one N atom replacing one O atom in a-In₂O₃, O site originally coordinated by four In atoms at 2.09, 2.14, 2.21 and 2.27 Å
functional: HSE06 (relaxed in HSE06)
remark: a learned potential made the glass; not checked against measurements, and a related check on crystals missed; one site in one model
effective correlation energy U: -0.78 eV

an isolated pair of neutral C and Ir atoms, lowest electronic state found, the interaction energy over the bare nuclei's repulsion
functional: scalar-relativistic r²SCAN
remark: not checked against measurements; lacks spin-orbit coupling, which matters here
Coulomb screening factor for atoms 1.4 Å apart: -0.000966

diamond-cubic Ge, interstitial germanium (Geᵢ), at the measured lattice, charge +1, spin 1/2, about Cs symmetry, nucleus: Ge with 5 Ge at 2.41 to 2.82 Å, 5.13 Å from the atom with the most spin
functional: r²SCAN on HSE06 geometries
remark: this charge is never the stable one
atomic spin population (Voronoi partitioning): 0.040 electrons

D011 Al₃Ni, monocrystalline with (110) top facet, current flow along [001], zero surface specularity
functional: r²SCAN + a Boltzmann size-effect model
remark: not checked against measurements; its bulk resistivity comes from a calculation that missed its lab check
electrical resistivity at T = 295 K for a square cross-section interconnect line with 5 nm width: 40.9 μΩ·cm
electrical resistivity at T = 295 K for a square cross-section interconnect line with 10 nm width: 28.5 μΩ·cm
electrical resistivity at T = 295 K for a square cross-section interconnect line with 20 nm width: 21.8 μΩ·cm

silicon oxycarbide (amorphous, 9 at% C, 0 at% H, model formula Si₄₂C₁₀O₆₄), reaction Si-C + NH3 → Si-NH2 + H-C of one molecule with one Si-C bond, at one 1.94 Å Si–C bond selected for a low transition-state energy, attacked Si coordinated by 3 O and 1 C, leaving C by 4 Si at 106°, 110° and 114° to that bond
functional: PBE0-D3(BJ) on r²SCAN+rVV10 geometries
remark: the same calculation in r2SCAN+rVV10 missed its lab check on reaction energies; the glass is a bond-switching model
E(product) − E(empty glass) − E(free molecule): -0.77 eV

an O vacancy near the interface of amorphous ZrO2 on amorphous SiO2, 3.1 Å into the amorphous SiO2 from interface 1, at a site bonded to 2 Si
functional: TASK
remark: one site in one model; the same calculation in HSE06 missed its lab check
defect level (+2/0) above E_V of a-ZrO₂: 2.51 eV

gaseous RuCpCl(CO)2⁺, doublet, cation of: dicarbonylchloro(cyclopentadienyl)ruthenium
functional: ωB97X-D3(BJ)
energy of zero-point vibrations: 2.846 eV

an interstitial O2 molecule in amorphous Ga-Zn oxide (Ga:Zn = 2:1), at a site beside a void where it rests at charge 0 as a triplet O2 molecule, with O bonded to Zn at 2.34 Å, and O bonded to no metal, Fermi level at the conduction band minimum, against O2 gas
functional: DFT-r2SCAN
remark: a learned potential made the glass; not checked against measurements, and a related check on crystals missed; without dispersion; one site in one model; includes a lasting rearrangement of the glass
E^f (q = 0): 0.74 eV

reaction [NiCl2]2(g) + 4 SiH2Cl2(g) → Ni2Si(s) + 3 SiCl4(g) + 4 H2(g)
functional: r²SCAN+rVV10//rev-vdW-DF2
remark: this method missed its lab check, putting depositions too far uphill
electronic reaction energy ΔE_r: -6.14 eV
ΔG at 200 °C with each gas at 1 bar: -6.45 eV
ΔG at 300 °C with each gas at 1 bar: -6.49 eV
ΔG at 400 °C with each gas at 1 bar: -6.53 eV

HfCl4 adsorbed on Ru(0001), with a full layer of H in fcc hollows, coverage 0.99 per nm², intact
functional: RPA@PBEsol//r²SCAN+rVV10
remark: not checked against measurements
adsorption energy E_ads (negative = exothermic): -0.42 eV

P42/nmc tetragonal ZrO₂, Y on 6.25% of cation sites, compensating O vacancies on 1.56% of O sites, epitaxially strained to the (111) plane of the polar phase at -1% biaxial strain, in its own lowest-energy orientation, single Zr₃₀Y₂O₆₃ SQS
functional: DFT-r2SCAN
remark: not checked against measurements
average ion-clamped dielectric constant ε_∞: 5.01

aqueous cleavage of the Si-Si bond of SiH(OH)-SiH2 in the ring SiH(OH)(SiH2)4 (a cluster model of amorphous silicon) by HF, 3 extra explicit H2O, [etchant] = 1 M, associative pathway
functional: ωB97M-V/SMD//B3LYP-D4
remark: this method missed its lab check
electronic energy ΔE of the prereaction complex referenced to the free reactants: -36.9 kJ mol⁻¹
ΔE_elec of TS1 (Si–F formation, 2 H transfers) vs. separated reactants: -4.0 kJ mol⁻¹
electronic energy of the first intermediate (adduct) relative to the separated reactants: -14.8 kJ mol⁻¹
ΔE_el(TS2, Si–Si cleavage) vs. separated reactants: 11.8 kJ mol⁻¹
E_elec rel. to isolated reactants (2nd intermediate, bond broken, new group on centre): -4.3 kJ mol⁻¹
electronic energy of TS3 (H transfer) relative to the separated reactants: 0.6 kJ mol⁻¹